Q: What does DFT (PBEsol) give for a (0 0 1)-oriented surface of Fe3Co2 [I4/mmm] (7.0-Å-thick slab)?
A: The E_surf is 3.0 J/m2.

Q: What does r²SCAN+SOC give for a (0 1 0)-oriented surface of SrRhBi [P2_1/m] (9.0-Å-thick slab)?
A: The E_surf is 0.9 J/m2.

Task: estimate the WC result for a (10-10)-oriented surface of Y2SnC [P6_3/mmc] (12.4-Å-thick slab) (remark: doubtful: it includes the strain energy of another functional's geometry).
Answer: E_surf 1.6 J/m2

Q: What does vdW-DF3-opt2 give for a (10-11)-oriented surface of Hf6Zn7 [R-3m] (8.8-Å-thick slab) (remark: doubtful: it includes the strain energy of another functional's geometry)?
A: The E_surf is 2.0 J/m2.

Task: estimate the PET-OMAD-S (machine-learned potential) result for a (1 0 0)-oriented surface of Mg2SSe [Pmmn] (3.8-Å-thick slab).
Answer: E_surf 0.6 J/m2

Q: What does DFT (PBEsol) give for a (1 1 0)-oriented surface of Pt3AuZn4 [P4/mmm] (6.0-Å-thick slab)?
A: The E_surf is 1.6 J/m2.

Q: What does rMS-RPBEl give for a (0 0 1)-oriented surface of La3GeS2 [Immm] (12.5-Å-thick slab) (remark: doubtful: it includes the strain energy of another functional's geometry)?
A: The E_surf is 0.7 J/m2.

Task: estimate the r²SCAN+rVV10 result for a (0 1 0)-oriented surface of MnAlB [C2/m] (7.3-Å-thick slab) (remark: doubtful: it includes the strain energy of another functional's geometry).
Answer: E_surf 2.3 J/m2

Task: estimate the HSE06 hybrid DFT result for a (1 0 1)-oriented surface of YGeS [P4/nmm] (13.7-Å-thick slab) (remark: doubtful: it includes the strain energy of another functional's geometry).
Answer: E_surf 0.8 J/m2

Task: estimate the MACE-MPA-0 (machine-learned potential) result for a (1 1 0)-oriented surface of Co2ZnGe [P4/mmm] (6.0-Å-thick slab).
Answer: E_surf 1.3 J/m2

Q: What does r2SCAN meta-GGA give for the (110) surface of Cu2HgGeS2Se2 [Fmm2] (11.2 Å film)?
A: The E_surf is 0.6 J/m2.

Q: What does r2SCAN meta-GGA give for a (1 0 0)-oriented surface of ScMnSi [P4/nmm] (3.7-Å-thick slab) (remark: doubtful: it includes the strain energy of another functional's geometry)?
A: The E_surf is 2.0 J/m2.